DFT results

Calculations on ZnSiN2 (space group P3m1) with HSE03 yield a computed E_g^dir of 1.633 eV.